Relaxed structures from a DFT study of a C vacancy near the interface of SiO2 on the polar faces of 4H-SiC (model 3)

They can include metastable forms and reference structures, such as a clean host or a free molecule. Learned potentials proposed many of the starting structures, and made any amorphous part.

A periodic cell (C90H8O62Si119, charge -2), relaxed in r2SCAN:
279
Lattice="11.0972 0 0 -0.4268 11.089 0 -0.2774 0.1456 26.3739" pbc="T T T"
C 5.376 9.782 0.539
C 4.071 4.534 0.63
C 3.232 7.534 0.563
C 0.044 0.118 0.733
C 4.881 1.592 0.707
C 10.05 3.073 0.75
C 7.084 3.754 0.698
Si 7.325 11.047 0.74
C 1.897 2.244 0.798
C 1.085 5.271 0.769
C 6.264 6.784 0.781
C 0.255 8.218 0.834
C 2.354 10.45 0.848
C 9.178 6.136 0.873
Si 4.999 8.086 1.244
Si 9.97 9.515 1.178
Si 4.13 10.915 1.222
Si 9.742 1.244 1.279
Si 6.612 1.963 1.327
Si 3.639 2.804 1.271
Si 8.776 4.32 1.339
Si 5.817 5.022 1.308
Si 2.818 5.795 1.256
Si 0.656 3.537 1.351
Si -0.173 6.522 1.402
Si 1.96 8.703 1.366
Si 7.883 7.438 1.497
Si 1.579 0.57 1.628
C 7.999 9.515 1.646
C 9.757 1.28 3.242
C 6.72 2.018 3.221
C 3.713 2.782 3.194
C 8.842 4.241 3.237
C 5.853 4.988 3.207
C 2.877 5.754 3.181
C 5.029 7.975 3.184
C 7.367 10.015 3.155
C 4.188 10.891 3.169
C 0.736 3.52 3.251
C -0.108 6.47 3.287
C 8.006 7.188 3.339
C 2.059 8.676 3.263
C 10.232 9.422 3.289
C 1.627 0.554 3.425
Si 6.383 0.227 3.716
Si 8.45 2.496 3.825
Si 5.435 3.254 3.824
Si 2.451 4.022 3.831
Si 4.585 6.244 3.811
Si 3.757 9.182 3.838
Si 3.364 1.049 3.873
Si 0.321 1.803 3.916
Si 10.554 4.75 3.872
Si 7.572 5.466 3.865
Si 1.606 6.964 3.868
Si 9.739 7.734 3.895
Si 6.743 8.416 3.891
Si 0.776 9.883 3.929
Si 8.968 10.625 3.882
C 6.344 0.261 5.682
C 8.451 2.51 5.742
C 5.449 3.256 5.734
C 2.467 4.01 5.747
C 4.594 6.223 5.731
C 3.353 1.046 5.774
C 0.343 1.794 5.809
C 10.574 4.742 5.777
C 7.579 5.464 5.768
C 1.617 6.957 5.776
C 9.728 7.699 5.803
C 6.725 8.425 5.784
C 3.752 9.172 5.755
C 0.786 9.907 5.831
C 8.898 10.649 5.795
Si 6.739 2.003 6.316
Si 4.204 10.888 6.349
Si 1.633 0.553 6.401
Si 9.731 1.283 6.385
Si 3.75 2.775 6.364
Si 0.765 3.518 6.391
Si 8.868 4.236 6.365
Si 5.868 4.982 6.353
Si 2.894 5.729 6.372
Si -0.09 6.469 6.394
Si 8.017 7.196 6.377
Si 5.02 7.938 6.376
Si 2.055 8.676 6.406
Si 10.167 9.419 6.416
Si 7.184 10.145 6.366
C 6.729 2.008 8.225
C 1.619 0.554 8.31
C 9.728 1.282 8.275
C 3.741 2.771 8.26
C 0.77 3.515 8.293
C 8.879 4.243 8.258
C 5.866 4.983 8.252
C 2.891 5.724 8.279
C -0.081 6.473 8.298
C 8.022 7.199 8.273
C 5.016 7.93 8.277
C 2.048 8.672 8.311
C 10.16 9.418 8.322
C 7.17 10.139 8.271
C 4.182 10.889 8.257
Si 7.16 3.745 8.833
Si 11.001 0.056 8.933
Si 8.019 0.779 8.863
Si 5.014 1.532 8.863
Si 2.049 2.281 8.921
Si 10.155 3.002 8.884
Si 4.158 4.487 8.892
Si 1.189 5.239 8.92
Si 9.307 5.976 8.89
Si 6.315 6.709 8.876
Si 3.315 7.437 8.928
Si 8.455 8.914 8.923
Si 5.457 9.655 8.883
Si 2.472 10.401 8.91
Si 0.34 8.195 8.951
C 8.007 0.768 10.745
C 7.163 3.75 10.708
C 4.999 1.532 10.76
C 2.049 2.288 10.84
C 10.154 2.992 10.771
C 4.149 4.487 10.796
C 1.181 5.241 10.83
C 9.322 5.98 10.784
C 6.321 6.711 10.763
C 3.303 7.431 10.848
C 8.46 8.903 10.848
C 5.447 9.647 10.78
C 2.462 10.404 10.817
C -0.109 0.064 10.855
C 0.342 8.208 10.883
Si 6.725 2.018 11.288
Si 8.882 4.243 11.318
Si 5.878 4.982 11.316
Si 1.612 0.557 11.443
Si 9.671 1.291 11.432
Si 0.744 3.515 11.421
Si 8.027 7.157 11.445
Si 5.027 7.917 11.399
Si 7.159 10.136 11.392
Si 4.175 10.889 11.391
Si 3.765 2.776 11.47
Si 2.876 5.701 11.485
Si -0.082 6.477 11.474
Si 2.054 8.697 11.497
Si 10.153 9.436 11.521
C 6.717 1.998 13.103
C 8.905 4.255 13.145
C 5.858 4.987 13.138
C 1.608 0.59 13.332
C 0.711 3.52 13.308
C 5.03 7.883 13.281
C 7.14 10.111 13.273
C 4.189 10.885 13.279
C 9.614 1.301 13.365
C -0.061 6.488 13.403
C 8.029 7.112 13.382
C 2.081 8.725 13.441
C 3.794 2.782 13.463
C 2.868 5.679 13.455
C 10.153 9.462 13.493
Si 6.32 0.333 13.772
Si 3.361 1.024 13.924
Si 0.241 1.796 13.85
Si 8.284 2.654 13.87
Si 5.649 3.3 13.901
Si 10.512 4.759 13.898
Si 7.538 5.266 13.895
Si 4.636 6.14 13.879
Si 6.741 8.355 13.857
Si 1.651 7 14.047
Si 9.716 7.685 14.03
Si 3.854 9.165 13.97
Si 8.776 10.664 14.009
Si 2.391 3.917 14.053
Si 0.803 9.995 14.072
C 7.164 3.727 15.124
O 6.423 0.545 15.392
O 0.093 1.866 15.466
O 10.2 4.816 15.532
O 4.858 5.937 15.495
H 9.703 7.653 15.515
O 6.699 8.257 15.487
O 3.417 0.84 15.55
O 4.219 9.152 15.607
O 8.447 10.687 15.646
O 2.052 3.639 15.693
O 1.77 7.207 15.687
O 0.996 10.247 15.722
H 7.17 3.718 16.209
Si 1.014 2.649 16.532
Si 5.539 8.752 16.504
Si 7.092 11.111 16.456
Si 2.387 0.165 16.598
Si 10.502 4.873 17.117
Si 4.701 6.05 17.091
Si 1.853 6.754 17.238
O 1.704 1.447 17.348
O 6.292 9.956 17.291
O 7.869 1.23 17.445
O 0.002 3.423 17.529
O 0.578 5.867 17.5
O 3.164 5.866 17.497
O 5.189 7.543 17.517
O 5.497 4.879 17.84
O 2.698 10.512 17.809
O 9.313 5.47 18.043
O 1.814 7.843 18.429
Si 7.569 1.668 18.953
O 7.016 3.184 19.02
Si 5.704 4.1 19.244
O 10.495 7.617 19.432
Si 2.557 10.514 19.424
Si 9.612 6.238 19.475
O 4.439 3.17 19.644
O 6.48 0.682 19.65
O 8.978 1.586 19.738
Si 0.895 8.195 19.735
O 1.135 9.809 19.841
O 3.814 9.602 19.889
O 3.032 0.927 20.043
O 8.161 6.64 20.029
O 10.403 5.141 20.379
O 5.973 5.192 20.399
O 5.871 7.845 20.434
Si 3.808 2.162 20.768
Si 6.757 6.549 20.817
Si 4.772 8.899 20.991
O 1.345 7.588 21.171
Si 6.249 0.577 21.274
Si 9.056 1.62 21.353
O 4.988 1.504 21.657
O 5.594 10.119 21.676
O 2.864 3.014 21.754
O 9.456 3.1 21.816
Si 10.315 4.458 21.85
O 10.107 0.525 21.877
O 7.573 1.242 21.911
O 3.814 8.061 21.964
O 2.781 5.651 22.07
Si 2.472 7.23 22.292
O 7.062 6.462 22.399
O 0.659 4.157 22.481
Si 2.265 4.227 22.647
O 9.525 5.499 22.767
O 9.024 9.475 23.286
Si 9.557 10.994 23.374
Si 8.184 6.013 23.48
O 2.04 7.561 23.839
O 0.316 0.151 24.075
O 8.872 0.7 24.204
O 2.673 4.157 24.216
O 5.665 11.163 24.31
O 8.663 7.228 24.386
O 7.637 4.909 24.488
O 4.114 8.931 24.52
Si 8.345 8.785 24.618
O 7.204 2.399 24.715
O 5.212 3.993 24.653
O 6.73 8.891 24.721
O 4.072 6.329 24.752
Si 7.426 0.825 24.946
Si 3.208 7.692 25.039
Si 3.886 4.765 25.143
Si 5.376 9.753 25.131
Si 6.715 3.819 25.233
Si 0.813 0.475 25.576
O 1.376 2.04 25.736
O 1.719 10.592 25.775
O 9.069 9.348 25.9
H 4.653 1.729 25.985
H 9.812 3.229 26.025
H 0.746 5.412 26.044
H 6.116 6.928 26.067
H 0.034 8.283 26.115
H 8.926 6.313 26.158

A periodic cell (C90H8O62Si119, charge +1, net moment 1 μB), relaxed in r2SCAN:
279
Lattice="11.0972 0 0 -0.4268 11.089 0 -0.2774 0.1456 26.3739" pbc="T T T"
C 4.994 1.523 0.641
C 7.184 3.784 0.622
C 4.14 4.501 0.572
C 3.316 7.487 0.555
C 5.581 9.734 0.611
C 10.112 2.96 0.74
C 1.164 5.208 0.735
C 6.339 6.721 0.735
C 0.047 0.057 0.794
C 1.961 2.201 0.771
C 9.321 5.949 0.784
C 0.355 8.165 0.774
C 8.549 8.984 0.81
C 2.416 10.418 0.787
O 8.282 0.607 0.86
Si 3.727 2.776 1.238
Si 2.886 5.738 1.244
Si 4.198 10.9 1.246
Si 9.801 1.229 1.347
Si 8.873 4.229 1.323
Si 5.86 4.976 1.292
Si 8.055 7.196 1.33
Si 5.061 7.973 1.264
Si 2.053 8.659 1.335
Si 6.464 2.296 1.438
Si 0.723 3.49 1.355
Si -0.085 6.45 1.363
Si 10.263 9.434 1.419
Si 7.249 10.195 1.376
Si 1.656 0.551 1.632
C 9.749 1.279 3.227
C 6.745 2.025 3.237
C 3.726 2.768 3.162
C 0.754 3.506 3.236
C 8.865 4.237 3.211
C 5.883 5.002 3.182
C 2.904 5.737 3.157
C -0.08 6.463 3.243
C 8.04 7.223 3.214
C 5.034 7.965 3.162
C 2.061 8.674 3.229
C 7.188 10.17 3.227
C 4.184 10.901 3.166
C 10.196 9.426 3.285
C 1.635 0.547 3.414
Si 6.318 0.298 3.842
Si 5.44 3.278 3.805
Si 2.47 4.011 3.827
Si 7.591 5.486 3.834
Si 4.604 6.233 3.811
Si 6.744 8.437 3.836
Si 3.761 9.181 3.84
Si 3.361 1.059 3.886
Si 0.335 1.8 3.92
Si 8.459 2.514 3.852
Si 10.577 4.743 3.865
Si 1.63 6.951 3.856
Si 9.745 7.697 3.879
Si 0.79 9.888 3.942
Si 8.9 10.653 3.889
C 6.314 0.3 5.732
C 8.45 2.52 5.74
C 5.45 3.273 5.715
C 2.474 4.011 5.728
C 7.592 5.484 5.729
C 4.601 6.231 5.711
C 6.737 8.436 5.73
C 3.755 9.184 5.738
C 3.347 1.054 5.769
C 0.337 1.794 5.792
C 10.584 4.747 5.754
C 1.626 6.96 5.75
C 9.734 7.7 5.766
C 0.777 9.906 5.813
C 8.884 10.652 5.77
Si 6.731 2.034 6.347
Si 5.877 4.995 6.345
Si 1.628 0.559 6.408
Si 9.727 1.292 6.391
Si 3.756 2.786 6.369
Si 0.772 3.524 6.389
Si 8.876 4.253 6.362
Si 2.902 5.732 6.369
Si -0.08 6.472 6.388
Si 8.021 7.207 6.367
Si 5.028 7.946 6.363
Si 2.058 8.676 6.405
Si 10.16 9.419 6.415
Si 7.168 10.155 6.372
Si 4.186 10.901 6.381
C 6.73 2.026 8.23
C 8.882 4.257 8.241
C 5.874 4.996 8.233
C 1.618 0.56 8.299
C 9.728 1.287 8.263
C 3.744 2.781 8.251
C 0.773 3.522 8.276
C 2.896 5.733 8.262
C -0.077 6.483 8.278
C 8.025 7.212 8.25
C 5.022 7.942 8.254
C 2.049 8.682 8.295
C 10.158 9.426 8.304
C 7.168 10.148 8.257
C 4.175 10.898 8.263
Si 7.164 3.762 8.837
Si 11.001 0.065 8.934
Si 8.018 0.79 8.865
Si 5.014 1.544 8.873
Si 2.052 2.291 8.921
Si 10.157 3.012 8.879
Si 4.164 4.498 8.888
Si 1.193 5.248 8.914
Si 9.31 5.988 8.883
Si 6.319 6.721 8.87
Si 3.32 7.446 8.921
Si 0.343 8.203 8.947
Si 8.454 8.923 8.923
Si 5.456 9.665 8.886
Si 2.47 10.409 8.918
C 8.01 0.778 10.739
C 7.167 3.764 10.701
C 6.325 6.724 10.75
C -0.106 0.073 10.845
C 5.002 1.543 10.758
C 2.053 2.296 10.83
C 10.156 3.002 10.758
C 4.153 4.498 10.784
C 1.184 5.251 10.815
C 9.325 5.993 10.77
C 3.308 7.442 10.833
C 8.462 8.914 10.838
C 5.451 9.659 10.773
C 2.463 10.414 10.813
C 0.344 8.219 10.868
Si 6.729 2.031 11.289
Si 8.886 4.256 11.313
Si 5.881 4.995 11.313
Si 1.614 0.568 11.442
Si 9.674 1.302 11.431
Si 0.748 3.524 11.415
Si 8.03 7.169 11.441
Si 5.031 7.928 11.396
Si 7.162 10.148 11.394
Si 4.179 10.9 11.394
Si 3.768 2.788 11.47
Si 2.879 5.712 11.477
Si -0.08 6.487 11.466
Si 2.057 8.705 11.494
Si 10.155 9.446 11.518
C 6.722 2.011 13.101
C 8.909 4.267 13.136
C 5.861 5.001 13.132
C 1.613 0.599 13.326
C 0.717 3.53 13.298
C 5.033 7.896 13.273
C 7.145 10.125 13.274
C 4.196 10.896 13.279
C 9.619 1.313 13.36
C 2.869 5.691 13.443
C -0.059 6.498 13.388
C 8.031 7.124 13.373
C 2.085 8.734 13.433
C 3.798 2.793 13.456
C 10.157 9.472 13.485
Si 6.327 0.349 13.778
Si 0.247 1.806 13.846
Si 3.366 1.036 13.921
Si 8.29 2.668 13.866
Si 5.652 3.314 13.897
Si 10.519 4.769 13.884
Si 7.542 5.28 13.887
Si 4.636 6.154 13.867
Si 6.744 8.367 13.854
Si 2.396 3.928 14.046
Si 1.651 7.009 14.038
Si 9.72 7.695 14.024
Si 3.857 9.176 13.965
Si 8.784 10.677 14.007
Si 0.807 10.003 14.066
C 7.169 3.744 15.118
O 6.443 0.573 15.401
O 3.426 0.847 15.548
O 0.106 1.87 15.462
O 10.215 4.822 15.519
O 4.849 5.958 15.485
H 9.708 7.66 15.508
O 6.702 8.274 15.485
O 4.218 9.162 15.604
O 2.061 3.65 15.687
O 1.755 7.209 15.682
O 1.003 10.25 15.717
O 8.46 10.704 15.652
H 7.175 3.744 16.204
Si 1.03 2.652 16.524
Si 5.538 8.763 16.499
Si 7.103 11.109 16.456
Si 2.392 0.169 16.587
Si 10.51 4.869 17.099
Si 4.683 6.075 17.074
Si 1.838 6.763 17.231
O 1.716 1.45 17.349
O 6.287 9.968 17.298
O 7.888 1.201 17.502
O 0.017 3.427 17.526
O 0.558 5.886 17.519
O 3.152 5.882 17.499
O 5.185 7.557 17.52
O 5.476 4.894 17.827
O 2.699 10.508 17.809
O 9.303 5.441 18.029
O 1.804 7.848 18.437
Si 7.531 1.698 18.96
O 6.954 3.189 19.036
Si 5.649 4.13 19.226
Si 9.605 6.212 19.445
Si 2.529 10.506 19.411
O 10.484 7.591 19.462
O 4.399 3.183 19.643
O 6.516 0.69 19.749
Si 0.879 8.191 19.731
O 1.113 9.809 19.847
O 8.882 1.664 19.862
O 3.801 9.624 19.933
O 3.013 0.918 20.046
O 8.15 6.611 20.01
O 10.379 5.089 20.361
O 5.922 5.214 20.396
O 5.882 7.882 20.468
Si 3.747 2.179 20.741
Si 6.746 6.552 20.785
Si 4.745 8.891 21.014
O 1.337 7.614 21.189
Si 6.13 0.565 21.299
Si 9.002 1.743 21.435
O 4.931 1.542 21.684
O 2.807 3.008 21.741
O 5.537 10.13 21.76
Si 10.322 4.509 21.861
O 9.983 0.631 22.015
O 9.328 3.206 21.959
O 3.819 8.057 22.021
O 2.745 5.651 22.063
O 7.461 1.237 22.177
Si 2.456 7.231 22.293
O 7.078 6.451 22.374
O 0.635 4.125 22.518
Si 2.251 4.226 22.64
O 9.617 5.633 22.75
O 8.763 9.558 23.251
Si 8.219 6.014 23.421
Si 9.274 11.076 23.485
O 2.056 7.541 23.865
Si 7.593 0.951 24.009
O 0.005 0.173 24.231
O 2.746 4.153 24.19
O 7.737 4.868 24.41
O 8.623 7.234 24.382
O 5.866 11.159 24.404
O 6.471 8.684 24.5
Si 8.074 8.713 24.457
O 7.451 2.386 24.648
O 5.307 3.945 24.615
O 4.158 6.351 24.711
O 3.983 9.092 24.661
Si 3.234 7.68 25.031
Si 3.974 4.765 25.087
Si 5.388 9.736 25.127
Si 6.823 3.796 25.171
Si 0.763 0.468 25.617
O 1.325 2.025 25.722
O 1.685 10.6 25.735
O 8.579 9.474 25.777
H 4.777 1.659 25.922
H 9.884 3.127 26.017
H 0.823 5.34 26.01
H 6.088 6.851 26.014
H 9.085 6.099 26.07
H 0.057 8.326 26.051

A periodic cell (C90H8O62Si119, charge +2), relaxed in HSE06:
279
Lattice="11.0972 0 0 -0.4268 11.089 0 -0.2774 0.1456 26.3739" pbc="T T T"
C 4.156 4.487 0.592
C 3.309 7.486 0.562
C 5.552 9.726 0.615
C 5.088 1.522 0.698
C 7.188 3.708 0.66
C 1.168 5.22 0.744
C 6.347 6.713 0.738
C 0.003 0.087 0.797
C 1.98 2.198 0.769
C 10.124 2.992 0.756
C 9.314 5.976 0.796
C 0.338 8.183 0.782
C 8.526 9.046 0.803
C 2.385 10.43 0.781
O 8.06 0.797 0.981
Si 3.746 2.762 1.252
Si 8.873 4.255 1.347
Si 5.876 4.975 1.293
Si 2.893 5.738 1.26
Si 5.046 7.956 1.273
Si 2.044 8.664 1.345
Si 4.178 10.899 1.265
Si 9.817 1.291 1.399
Si 6.742 2.045 1.372
Si 0.748 3.505 1.373
Si -0.085 6.463 1.377
Si 8.049 7.223 1.352
Si 10.248 9.453 1.433
Si 7.182 10.185 1.415
Si 1.64 0.561 1.643
C 9.739 1.286 3.249
C 6.747 2.026 3.215
C 3.742 2.767 3.164
C 0.761 3.507 3.246
C 8.871 4.244 3.224
C 5.884 4.983 3.176
C 2.906 5.736 3.163
C 8.035 7.23 3.226
C 5.032 7.959 3.167
C 2.057 8.676 3.233
C 7.177 10.172 3.247
C 4.176 10.894 3.175
C -0.08 6.467 3.25
C 10.19 9.433 3.291
C 1.63 0.551 3.421
Si 5.447 3.271 3.833
Si 2.478 4.013 3.837
Si 7.593 5.487 3.844
Si 4.603 6.226 3.818
Si 6.301 0.3 3.864
Si 3.361 1.056 3.896
Si 0.339 1.806 3.941
Si 8.453 2.53 3.877
Si 10.583 4.749 3.879
Si 1.631 6.953 3.866
Si 9.745 7.7 3.892
Si 6.736 8.432 3.858
Si 3.756 9.174 3.852
Si 8.897 10.65 3.906
Si 0.788 9.889 3.954
C 6.312 0.301 5.739
C 8.45 2.522 5.75
C 5.458 3.266 5.717
C 2.479 4.009 5.729
C 7.593 5.485 5.729
C 4.605 6.227 5.71
C 6.735 8.436 5.737
C 3.755 9.181 5.741
C 3.346 1.052 5.77
C 0.337 1.795 5.799
C 10.587 4.748 5.758
C 1.628 6.96 5.752
C 9.735 7.702 5.77
C 0.777 9.906 5.816
C 8.882 10.653 5.775
Si 1.628 0.558 6.417
Si 9.728 1.292 6.401
Si 6.734 2.03 6.362
Si 3.756 2.782 6.376
Si 0.775 3.525 6.398
Si 8.878 4.257 6.37
Si 5.88 4.996 6.352
Si 2.905 5.731 6.374
Si -0.077 6.474 6.395
Si 8.023 7.209 6.375
Si 5.027 7.944 6.371
Si 2.058 8.675 6.413
Si 10.16 9.419 6.425
Si 7.167 10.154 6.382
Si 4.183 10.898 6.39
C 6.731 2.025 8.232
C 3.746 2.78 8.247
C 8.884 4.258 8.239
C 5.874 4.994 8.229
C 8.026 7.212 8.248
C 1.619 0.561 8.299
C 9.729 1.288 8.262
C 0.776 3.523 8.275
C 2.897 5.733 8.258
C -0.075 6.484 8.276
C 5.022 7.941 8.252
C 2.05 8.682 8.294
C 10.159 9.427 8.303
C 7.168 10.147 8.257
C 4.175 10.897 8.261
Si 7.167 3.762 8.836
Si -0.095 0.065 8.938
Si 8.02 0.789 8.867
Si 5.014 1.543 8.874
Si 2.054 2.291 8.924
Si 10.16 3.012 8.88
Si 4.164 4.497 8.889
Si 1.195 5.249 8.915
Si 9.313 5.99 8.884
Si 6.32 6.721 8.868
Si 3.319 7.446 8.923
Si 8.455 8.923 8.925
Si 5.456 9.664 8.887
Si 2.47 10.408 8.921
Si 0.344 8.204 8.95
C 8.012 0.777 10.732
C 7.169 3.764 10.692
C 6.326 6.724 10.739
C -0.105 0.074 10.839
C 5.002 1.543 10.75
C 2.055 2.298 10.824
C 10.158 3.001 10.751
C 4.153 4.498 10.776
C 1.186 5.252 10.808
C 9.327 5.994 10.761
C 3.308 7.442 10.826
C 8.464 8.913 10.831
C 5.452 9.658 10.766
C 2.465 10.414 10.808
C 0.346 8.22 10.862
Si 6.73 2.03 11.277
Si 8.888 4.256 11.303
Si 5.881 4.995 11.301
Si 1.616 0.569 11.436
Si 9.675 1.303 11.427
Si 0.748 3.526 11.409
Si 8.031 7.167 11.435
Si 5.032 7.927 11.387
Si 7.163 10.147 11.386
Si 4.181 10.901 11.389
Si 3.77 2.788 11.468
Si 2.88 5.712 11.474
Si -0.078 6.488 11.461
Si 2.059 8.706 11.49
Si 10.157 9.447 11.514
C 6.723 2.01 13.084
C 8.913 4.268 13.121
C 5.861 5.002 13.114
C 1.614 0.603 13.315
C 9.617 1.316 13.35
C 0.717 3.533 13.286
C 5.035 7.894 13.258
C 7.148 10.123 13.259
C 4.199 10.897 13.269
C 3.803 2.794 13.444
C 2.869 5.692 13.43
C -0.058 6.501 13.376
C 8.032 7.119 13.357
C 2.088 8.736 13.421
C 10.159 9.473 13.469
Si 6.332 0.348 13.765
Si 0.247 1.81 13.833
Si 8.288 2.67 13.847
Si 6.747 8.364 13.836
Si 3.368 1.036 13.912
Si 5.656 3.315 13.877
Si 10.519 4.772 13.877
Si 7.542 5.277 13.867
Si 4.636 6.153 13.854
Si 2.397 3.928 14.032
Si 1.651 7.012 14.027
Si 9.719 7.696 14.007
Si 3.862 9.176 13.952
Si 8.786 10.676 13.991
Si 0.81 10.006 14.054
C 7.169 3.745 15.09
O 6.461 0.576 15.383
O 0.105 1.879 15.445
O 3.425 0.842 15.535
O 10.208 4.831 15.509
O 4.849 5.952 15.468
H 9.702 7.667 15.489
O 6.711 8.268 15.463
O 4.232 9.158 15.584
O 8.468 10.696 15.631
O 2.062 3.65 15.665
O 1.749 7.219 15.668
O 1.001 10.257 15.7
H 7.172 3.747 16.174
Si 7.115 11.099 16.436
Si 1.031 2.66 16.504
Si 5.55 8.756 16.475
Si 2.385 0.174 16.574
Si 10.511 4.876 17.088
Si 4.678 6.077 17.055
Si 1.83 6.775 17.216
O 1.715 1.459 17.328
O 6.298 9.96 17.271
O 7.904 1.183 17.488
O 0.026 3.438 17.506
O 0.551 5.901 17.5
O 3.148 5.903 17.478
O 5.197 7.553 17.496
O 5.455 4.893 17.817
O 2.677 10.513 17.805
O 9.313 5.434 18.038
O 1.793 7.849 18.433
Si 7.531 1.692 18.933
O 6.93 3.169 18.996
Si 5.639 4.122 19.206
Si 9.602 6.211 19.449
Si 2.521 10.505 19.405
O 10.483 7.586 19.471
O 4.388 3.184 19.638
O 6.531 0.678 19.73
Si 0.876 8.188 19.729
O 8.874 1.683 19.848
O 3.799 9.627 19.927
O 1.114 9.802 19.856
O 3.004 0.916 20.044
O 8.15 6.619 20.012
O 10.358 5.096 20.388
O 5.938 5.193 20.38
O 5.869 7.857 20.491
Si 3.74 2.177 20.728
Si 6.748 6.532 20.783
Si 4.737 8.886 21.005
O 1.336 7.606 21.188
Si 6.122 0.555 21.267
Si 9.01 1.735 21.413
O 4.931 1.533 21.659
O 2.821 3.007 21.747
O 5.54 10.127 21.742
Si 10.328 4.497 21.875
O 9.967 0.6 21.988
O 9.354 3.178 21.97
O 3.805 8.076 22.026
O 2.754 5.655 22.079
O 7.452 1.237 22.164
Si 2.454 7.234 22.288
O 7.089 6.404 22.373
O 0.648 4.124 22.518
Si 2.261 4.225 22.637
O 9.622 5.588 22.805
O 8.785 9.546 23.273
Si 8.217 5.992 23.435
Si 9.264 11.076 23.465
O 2.062 7.534 23.869
Si 7.575 0.951 23.951
O -0.026 0.224 24.238
O 2.755 4.148 24.194
O 8.606 7.226 24.39
O 5.869 11.155 24.41
O 7.732 4.867 24.458
O 6.471 8.684 24.511
Si 8.073 8.709 24.462
O 5.309 3.932 24.644
O 7.444 2.362 24.658
O 4.157 6.341 24.744
O 3.979 9.086 24.677
Si 3.231 7.671 25.031
Si 3.975 4.755 25.094
Si 5.384 9.733 25.119
Si 6.823 3.775 25.183
Si 0.742 0.495 25.616
O 1.33 2.037 25.748
O 8.551 9.487 25.788
O 1.65 10.617 25.755
H 4.827 1.676 25.975
H 9.891 3.141 26.035
H 0.829 5.348 26.021
H 6.097 6.856 26.018
H 9.072 6.126 26.082
H 0.044 8.339 26.06
